DD-r2SCAN predicts that a C substitutional on O in rutile tin dioxide [P4_2/mnm] (ground-state structure at each charge state q) (remark: not checked against measurements) has a transition level above valence band (+2/-1) of 2.96 eV, a pressure coefficient of the transition level's height above the valence band (+2/-1) of 5 meV/GPa and a pressure coefficient of the transition level's depth below the conduction band (+2/-1) of 49 meV/GPa.

r2SCAN+rVV10 gives one NH3 molecule in non-crystalline SiO2 (one amorphous cell, at its Si9O9 ring bottleneck, nearest atom 2.48 Å from the center in the gas-free matrix, minimum penetrant–matrix distance H–O 2.27 Å) (remark: a learned potential made the glass) a length of the hop over the barrier of 3.7 Å, a largest net move of an atom of the glass in the hop over the barrier of 0.1 Å, a barrier of that single hop from its shallower side (at coarser settings) of 0.17 eV and a barrier of that single hop from its deeper side (at coarser settings) of 0.40 eV.

ωB97M-V//ωB97X-D3(BJ) predicts that the gas-phase dissociative electron attachment e⁻ + SbMe2(NCO) → SbMe(NCO)⁻ + CH3 (remark: not checked against measurements) has a thermochemical threshold energy at 0 K of 1.01 eV.

rev-vdW-DF2 predicts that WSe2 (5 layers, AbA BcB CaC AbA BcB stacking order) (anion positions in capital letters, lowest atomic plane first) (remark: not checked against measurements) has a spacing between the facing atomic planes of layers 1 and 2 (from the bottom) of 3.185 Å, a spacing between the facing atomic planes of layers 2 and 3 (from the bottom) of 3.185 Å, a spacing between the facing atomic planes of layers 3 and 4 (from the bottom) of 3.185 Å and a spacing between the facing atomic planes of layers 4 and 5 (from the bottom) of 3.185 Å.

PBEsol ΔSCF on r2SCAN geometries predicts that an N atom (bonded to 6 Ta at 2.17 to 2.27 Å; 4.4 Å into the electrode from the electrode's outer plane) in a stack of amorphous Al2O3 sandwiched between TaN(001) electrodes with 4.8 additional O atoms/nm² (remark: atoms' shifts narrowly missed their lab check; one small model of the interface; the stack has a lower, rebuilt form) has a core-level N 1s binding energy (from the Fermi level, calibrated to one measured line) of 398.43 eV, a core-level N 1s binding-energy shift (relative to the mean line inside the electrode) of 0.00 eV, an initial-state part of the N 1s shift (relative to the mean line inside the electrode) of 0.00 eV and a final-state (screening) part of the N 1s shift (relative to the mean line inside the electrode) of 0.00 eV.

HISS predicts that oxygen vacancy near the a-Al2O3/a-SiO2 interface (2-coordinated site (all Al) in amorphous Al2O3, 5.4 Å away from interface 2) (remark: one site in one model; a metastable level in HSE06; the glass itself may hold the carrier; a nearby site is lower; a lower state of another sort isn't counted; includes a wider rearrangement of the stack; not converged with the cell's size; a lower structure may be missing; the same calculation in HSE06 missed its lab check) has a transition level above valence band of amorphous Al2O3 (+2/+1) of 5.84 eV.

r²SCAN predicts that Te migration along the Σ5 (310)[001] symmetric tilt grain boundary in fcc Ag (remark: this method missed its lab check) has a segregation energy from its most stable site in bulk Ag (negative if bound) of -0.64 eV.

one-shot HSE06 on r2SCAN+rVV10 orbitals and geometries gives a free-standing (112) film of 8 cation layers cut from tetragonal (P42/nmc) ZrO2 (indexed on a 3.6 × 3.6 × 5.2 Å cell, with 1 × (O replaced by NH) on each face per 37 Å² cell) (remark: not checked against measurements) an energy of the crystal that it was cut from relative to the bulk monoclinic (P21/c) phase of 96.6 meV per cation.

r2SCAN+rVV10 gives wurtzite AlN containing 33.3 at.% lutetium relative to total cations (film orientation (0001), 0% biaxial strain, Al32Lu16N48 simulation cell, one quasi-random structure) a volume per cation site of 24.26 Å³, a c/a ratio of 1.543, a mean internal parameter u of 0.3923 and a mean in-plane stress (positive if tensile) of 0.1 GPa.

r2SCAN+rVV10 predicts that the reaction N-H* + Zr(NMe2)4 → N-Zr(NMe2)3* + HNMe2 (first ligand exchange) on Si(100)-(2×1) with one Si–NH2 and one Si–H on every dimer (same-side NH2 ordering along the row) (slab area 1.18 nm² per cell) (remark: its k-points omit Γ, so the gap may be too wide) has a lowest unoccupied level of the slab (after the step, with any gaseous product gone, relative to vacuum) of -2.56 eV.

GGA-PBEsol gives non-polar orthorhombic (Pbcn) HfO2 with Zr on 25% of the cation sites, with the dopants filling adjacent cation planes in turn, normal to the polar phase's a axis (stress-free, Hf24Zr8O64 cell) a shortest edge of the pseudocubic cell of 4.924 Å, a middle edge of the pseudocubic cell of 5.200 Å and a longest edge of the pseudocubic cell of 5.709 Å.

optB88-vdW on rev-vdW-DF2 geometries predicts that an ordered monolayer of the alkyne C14H26 (R-C≡CH → RCC* + ½ H2, R = dodecyl) on bare Mo(110) (4.09 molecules per nm², 2 per cell) (remark: not checked against measurements) has a reaction energy per molecule (from the uncoated surface and the gas, negative if favourable) of -4.52 eV.